When a neutral Se monovacancy (site 1 of 2) in monoclinic Ga2SSe2 (#9) (30-atom cell, from the pure elements) is calculated with PET-OMat-S+D3(BJ) (machine-learned potential), the E_form is 2.6 eV. We ran HSE06 hybrid DFT on a neutral N monovacancy (site 3 of 6) in trigonal Sc2GaAl3N6 (#156) (48-atom cell, from the pure elements) (remark: doubtful: it includes the strain energy of another functional's geometry) and found that its E_form is 3.6 eV. When a neutral Mg monovacancy (next to 12 Mg) in hexagonal Mg14NbGa (#187) (32-atom cell, from the pure elements) is calculated with SevenNet-l3i5 (machine-learned potential), the E_form is 0.4 eV. When a neutral Ti interstitial in Nb3TiC2Ge2 (P3m1) (32-atom cell, from the pure elements) is calculated with GGA-PBEsol, the E_form is 1.9 eV. We ran r2SCAN meta-GGA on a neutral Co monovacancy in rhombohedral Mg2Co3Ga (#166) (24-atom cell, from the pure elements) and found that its E_form is 1.6 eV. When a neutral Mo-on-Cr antisite in Mo2CrMn3 (R-3m) (24-atom cell, from the pure elements) is calculated with HSE06 hybrid DFT (remark: doubtful: it includes the strain energy of another functional's geometry), the E_form is -0.7 eV. When a neutral P-on-Al antisite (next to 4 P) in triclinic In4Al3P4As3 (#1) (28-atom cell, from the pure elements) is calculated with HSE06 hybrid DFT, the E_form is 3.4 eV. We ran r2SCAN meta-GGA on a neutral Co monovacancy in cubic ZrCoCu4 (#216) (24-atom cell, from the pure elements) and found that its E_form is 1.4 eV. When a neutral O monovacancy (next to 1 As and 1 Fe) in triclinic H2CuFe2As2O10 (#2) (34-atom cell, from the pure elements) is calculated with r²SCAN+rVV10 (remark: not the ground state; doubtful: it includes the strain energy of another functional's geometry), the E_form is 2.6 eV. When a neutral Pd-on-Ti antisite in Ti6IrPd (Pm-3) (32-atom cell, from the pure elements) is calculated with rev-vdW-DF2 (remark: doubtful: it includes the strain energy of another functional's geometry), the E_form is -0.8 eV. When a neutral Sc monovacancy (next to 1 Ga and 5 Te) in tetragonal Sc5GaTe4 (#87) (30-atom cell, from the pure elements) is calculated with r²SCAN+SOC (remark: doubtful: it includes the strain energy of another functional's geometry), the E_form is 1.3 eV. When a neutral I vacancy in LaBi2O4I (P4/mmm) (32-atom cell, from the pure elements) is calculated with r²SCAN+SOC (remark: doubtful: it includes the strain energy of another functional's geometry), the E_form is 2.2 eV. When a neutral O monovacancy (site 1 of 2) in rhombohedral Tl2Cr2PbO8 (#166) (26-atom cell, from the pure elements) is calculated with SCAN+rVV10 (remark: doubtful: it includes the strain energy of another functional's geometry), the E_form is 3.8 eV. We ran r2SCAN meta-GGA on a neutral Zr interstitial in Zr4GaGeC2 (P-6m2) (32-atom cell, from the pure elements) (remark: doubtful) and found that its E_form is 1.0 eV. When a neutral Cu monovacancy in hexagonal CuGe (#194) (32-atom cell, Ge-rich) is calculated with BEEF-vdW (remark: doubtful: it includes the strain energy of another functional's geometry), the E_form is 0.5 eV. We ran HSE06 hybrid DFT on a neutral Ni-on-Ti antisite in tetragonal TiNi2Ga (#123) (32-atom cell, from the pure elements) (remark: doubtful: it includes the strain energy of another functional's geometry) and found that its E_form is 0.7 eV. We ran GGA-PBEsol on a neutral Ba monovacancy in trigonal BaMnPtO6 (#149) (54-atom cell, from the pure elements) and found that its E_form is 8.9 eV. When a neutral Se-on-Pb antisite (next to 5 S and 1 Se) in tetragonal Pb2SSe (#129) (32-atom cell, from the pure elements) is calculated with r2SCAN meta-GGA, the E_form is 3.0 eV. When a neutral Mn-on-Ti antisite in cubic Ti2MnFe (#225) (32-atom cell, from the pure elements) is calculated with r²SCAN+rVV10 (remark: doubtful), the E_form is 1.3 eV. We ran optPBE-vdW on a neutral Ba monovacancy (10-fold site) in tetragonal Ba3VO5 (#140) (36-atom cell, from the pure elements) (remark: doubtful: it includes the strain energy of another functional's geometry) and found that its E_form is 2.4 eV. When a neutral Se-on-S antisite in Ag2HgGeS2Se2 (C2) (32-atom cell, from the pure elements) is calculated with HSE06 hybrid DFT, the E_form is 0.1 eV. We ran MACE-MPA-0 (machine-learned potential) on a neutral Fe vacancy in Nb2Fe (I4/mmm) (27-atom cell, Nb-rich) and found that its E_form is 1.7 eV. When a neutral Ni monovacancy in tetragonal ScCo2NiC (#123) (30-atom cell, from the pure elements) is calculated with SevenNet-l3i5 (machine-learned potential), the E_form is 0.9 eV. We ran r2SCAN meta-GGA on a neutral Cl monovacancy (site 3 of 3) in monoclinic RbCrCl3 (#15) (40-atom cell, from the pure elements) (remark: not the ground state) and found that its E_form is 3.4 eV.